Calculated properties

Crystal & Space group & Functional & C11 [GPa] & C12 [GPa] & C13 [GPa] & C22 [GPa] & C23 [GPa] & C33 [GPa] \\
\hline
C₈H₁₄ClNO & P2₁ & r²SCAN+rVV10 & 24.3 & 9.1 & 11.0 & 19.2 & 9.7 & 22.3 \\